First-principles data

According to DFT (PBEsol), Au_4 cluster adsorbed on Ru(0001) (before reaction with the surface) (remark: the same calculation in r2SCAN+rVV10 missed its lab check; a larger cell may hold a lower, longer shape) has an energy of the heaped or upright form less the flat-lying form of 0.67 eV.